According to ωB97M-V//ωB97X-D3(BJ), the gas-phase silylation SiH3N(CH3)2 + SiHCl3 → SiH3SiCl3 + HN(CH3)2 (remark: not checked against measurements) has a ΔH_r(T = 298 K) of 50.0 kJ/mol, a reaction Gibbs energy Δ_rG at 100 °C and 1 bar of 49.3 kJ/mol, a reaction Gibbs energy Δ_rG at 200 °C and 1 bar of 49.3 kJ/mol, a reaction Gibbs energy Δ_rG at 300 °C and 1 bar of 49.3 kJ/mol and a reaction Gibbs energy Δ_rG at 400 °C and 1 bar of 49.4 kJ/mol. At the r²SCAN+rVV10 level, the reaction AsH3(g) → AsH2* + H* (dissociative adsorption; AsH2 goes to the Si adatom and H to the Si rest atom) at an adatom and the nearest rest atom (bare Si and bare Si) on clean Si(111)-2×2 adatom surface (cell cross-section 1.54 nm² parallel to the surface) (remark: this method missed its lab check on barriers) shows an activation energy from the adsorbed state of 0.07 eV, a transition-state energy relative to the separated reactants of -0.24 eV and a reverse barrier of 1.88 eV. According to r²SCAN-D4/SMD//B3LYP-D4 with no outer waters, the aqueous conversion of [CoCl3(H2O)3] (octahedral, singlet) to [CoCl3(H2O)2] (trigonal bipyramidal, quintet) (liquid water as the balancing species) (remark: not checked against measurements) has a Gibbs energy change under standard-state conditions at 25 °C of -3.7 kJ/mol. At the HSE06-D3//r²SCAN+rVV10 level, the N2 adsorption complex on an amorphous SiO2 surface carrying Si-CH3 groups (4.1 groups/nm²) (adsorbed as the whole molecule, 0.69 per square nanometre) (remark: not checked against measurements; one small patch, and a learned potential made the glass) shows an adsorption energy, negative when adsorption is favourable of -0.22 eV. At the rev-vdW-DF2 level, an ordered monolayer of the phosphonic acid C12H24F3O3P (R-PO(OH)2 → RPO3H* + ½ H2, R = 12,12,12-trifluorododecyl) on bare W(110) (4.04 molecules per nm², 2 per cell) (remark: this kind of calculation missed its lab check; such changes were mostly too negative) shows a work function shift relative to the uncoated surface of -1.82 eV. According to optB88-vdW//rev-vdW-DF2, NiCl* + H* → Ni* + HCl* on NiSi2 (111), Si-terminated surface (remark: this method puts whole depositions too far uphill) has a reaction energy relative to isolated adsorbed species, without coadsorbate interactions of 1.20 eV. According to rev-vdW-DF2, IrCp(CO)2 adsorbed on Ir(111) (remark: this method missed its lab check) has a surface binding energy of the adsorbate, E_b (negative if bound) of -3.55 eV and a ΔE_f [Ir(s), CH4(g), H2O(g), H2(g) reference] of 6.78 eV. At the r²SCAN level, the Ru-decorated Σ5 (310)[001] symmetric tilt grain boundary in bcc Mo (GB solute coverage = 1.27 atoms nm⁻²) (remark: this method missed its lab check) shows an energy change on moving the solute from its most stable bulk Mo site to the most stable segregation site (negative if bound) of -0.68 eV. At the HSE06-D3(BJ)//r²SCAN+rVV10 level, the reaction N-H* + HfCp2Cl2 → N-Hf(C5H5)2Cl* + HCl (HfCp2Cl2 = dichlorobis(cyclopentadienyl)hafnium) at a full inhibitor layer of acetylacetone (enol) (bound by Hacac + NH2* → C5H7O2* + NH3; 3.4 per nm²), less one molecule per cell, on a-Si3N4 with 4.3 NH2/nm² and 4.3 NH/nm² (cell footprint 1.16 nm²) (remark: not checked against measurements; its edge-sharing tetrahedra may be unusually reactive; one patch of a glass that a learned potential made; the slab has a lower form) shows a ΔE, separated reactants → separated products of 2.23 eV. According to ωB97X-D3(BJ), gaseous c-C2H4O (name: ethylene oxide) has a ZPE correction of 1.580 eV, a harmonic frequency of the softest vibrational mode of 825 cm^-1 and a highest ν_harm of 3215 cm^-1. According to RPBE//rev-vdW-DF2, splitting of Al(C2H5)2Br* into Al(C2H5)Br* + C2H5* on the mixed aluminum/scandium-terminated Al3Sc(111) surface (remark: this method puts whole depositions too far uphill) has a reaction energy relative to isolated adsorbed species, without coadsorbate interactions of -0.12 eV. According to RPBE//rev-vdW-DF2, the reaction (EtCp)* → cyclo[C(CHCH3)CHCHCHCH]* + H* on Ni-terminated δ-Ni2Si(100) (axes b < a < c) (remark: not checked against measurements) has a reaction energy relative to isolated adsorbed species, without coadsorbate interactions of 0.12 eV. According to scalar-relativistic r²SCAN, a system of two uncharged K atoms in free space (lowest of the calculated electronic states) has a highest occupied molecular orbital energy at a separation of 3 Å of -2.75 eV and a highest occupied molecular orbital energy at a separation of 3.25 Å of -2.69 eV. At the DFT-LDA level, Gd-doped monoclinic HfO2 (P21/c) with Gd on 6.25% of cation sites and charge-compensating vacancies on 1.56% of O sites (in-plane lattice fixed to the polar phase's (111) plane at 0% biaxial strain, most stable orientation of this phase, one Hf30Gd2O63 special quasirandom structure) (remark: not checked against measurements; the monoclinic phase is strongly distorted) shows a pseudocubic lattice parameter, shortest axis of 5.042 Å, an intermediate pseudo-cubic cell parameter of 5.127 Å and a longest pseudocubic lattice parameter of 5.306 Å. According to r²SCAN (VASP), Mg_Al at the (111) CTB in cubic Al [Fm-3m] (remark: this method missed its lab check; no larger than its uncertainty) has a Δγ per 1% of sites (dilute random solution estimate) of -0.7 mJ/m². According to optB88-vdW//rev-vdW-DF2, SiOC(CF3)(CHC(CF3)(O)) adsorbed on Rh(211) (remark: the same calculation in rev-vdW-DF2 missed its lab check) has an E_f vs. H2O(g), CH4(g), SiH4(g), HF(g) and H2(g) of 5.07 eV. At the HSE06 on r²SCAN+rVV10 geometries level, V_O at the 180° (010) domain wall in orthorhombic Pca2_1 Hf0.5Zr0.5O2 (with the tetragonal pattern reversed and the polar layers in register, which is locally Pbca, cations ordered in planes that alternate along c, at +1% biaxial strain across the polar axis, charge +2, defect at (0.25, 0.25, 0.25) of the non-polar parent's cell, 4-fold O site, one defect per 53 Å² of wall, wall moving with oxygen crossing the cation plane) (remark: not checked against measurements; uncorrected for its images' field, which can attract the wall) shows an E_a for the wall step through the defect, easier direction of 1.358 eV, a barrier to the wall stepping through the defect in the less favorable direction of 1.384 eV, an overall activation energy for the domain wall to cross the defect, easier direction of 1.380 eV and a ΔE_barrier for the DW to pass the defect, overall, harder direction of 1.441 eV. At the B2GP-PLYP-D3(BJ)//ωB97X-D3(BJ) level, the gas-phase dissociative electron attachment e⁻ + RuCpCl(CO)2 → RuCl(CO)2 + Cp⁻ (remark: not checked against measurements) shows an E_th (thermochemical, 0 K) of 1.93 eV. At the GGA-PBEsol level, orthorhombic V3GeN [Cmcm] (r2SCAN-relaxed structure, a < c < b) (remark: a lower, magnetic state may exist) shows a ⟨v_F⟩ of 2.75 ×10⁵ m/s. At the r²SCAN-D4/SMD//B3LYP-D4 with no outer waters level, the aqueous equilibrium [Mo(H2O)6]³⁺ + NH2OH ⇌ [Mo(NH2OH)(H2O)5]³⁺ + H2O (ligand, in any protonation state: hydroxylamine) (remark: the same calculation in ωB97M-V/SMD missed its lab check; the method's mean absolute error on like measurements is 8.8 log units) shows a decadic logarithm of the complexation constant at 25 °C of 7.7. At the HSE level, a hafnium–vacancy defect pair (Hf_Al–Va_Al) in w-AlN (ground-state configuration in each charge state) (remark: not checked against measurements) shows a charge-state transition level (2−/−) referenced to the VBM of 2.46 eV, a ∂(ε(-1/-2) − E_VBM)/∂P of 3 meV/GPa and a ∂(E_CBM − ε(-1/-2))/∂P of 40 meV/GPa. At the r²SCAN+rVV10 level, the reaction Si-C + NH3 → Si-NH2 + H-C of one molecule with one Si-C bond in a-SiCN:H with 39 at.% H (modeled as Si36N22C28H54) (at one 1.85 Å bond picked as typical, with the attacked Si bonded to 1 H, 1 N and 2 C, and the leaving C to 1 H and 3 Si at angles of 106°, 110° and 116° to the bond, with the molecule beside it, before it reacts) (remark: the glass is a bond-switching model) shows a d(Si–C) between the attacked and leaving atoms of 1.85 Å, a distance from the molecule-derived N to the attacked Si site of 4.56 Å, a distance of the transferred hydrogen atom from the molecule's nitrogen atom of 1.02 Å and a distance of the transferred hydrogen atom from the leaving carbon atom of 5.54 Å. According to scalar-relativistic r²SCAN, a two-atom system of uncharged Li and Au in free space (collision treated classically, repulsive wall only, lowest state found, as a function of relative translational energy) (remark: not checked against measurements) has a transport cross-section σ_tr at E = 100 eV of 2.21 Å², a transport cross-section σ_tr at E = 300 eV of 1.19 Å², a transport cross-section σ_tr at E = 1000 eV of 0.543 Å² and a transport cross-section σ_tr at E = 3000 eV of 0.230 Å². At the LAK on r²SCAN geometries level, an O atom (bonded to 1 In and 2 Ga at 1.81 to 2.15 Å) in amorphous indium gallium oxide with an atomic In:Ga ratio of 1:1 (quenched structure 4, no defects) (remark: such values missed their lab check; a learned potential made the glass) shows a ¹⁷O QCC (C_Q) of 3.61 MHz.